[r2SCAN] cubic Os2TiAl [Fm-3m]: constant-volume dP/dT at 300 K calculated with the r2SCAN functional = 4.68 MPa/K, magnitude of the average linear thermal expansion coefficient at 300 K (r2SCAN) = 6.1 ×10⁻⁶ K⁻¹
[r2SCAN] SrS2 [I4/mcm]: constant-volume dP/dT at 300 K calculated with the r2SCAN functional = 2.24 MPa/K, adiabatic temperature rise per unit pressure at 300 K from r2SCAN = 8.2 K/GPa
[r2SCAN] tetragonal SrCaPb2Te4 [P4/mmm]: constant-volume dP/dT at 300 K calculated with the r2SCAN functional = 2.55 MPa/K
[r2SCAN] antiperovskite Ni3InN: constant-volume dP/dT at 300 K calculated with the r2SCAN functional = 6.66 MPa/K
[r2SCAN] delta-NbH2: constant-volume dP/dT at 300 K calculated with the r2SCAN functional = 2.92 MPa/K
[r2SCAN] 2H-CuInO2: constant-volume dP/dT at 300 K calculated with the r2SCAN functional = 1.64 MPa/K, thermal expansion coefficient along the axis of lowest expansion at 300 K calculated with r2SCAN = 2.4 ×10⁻⁶ K⁻¹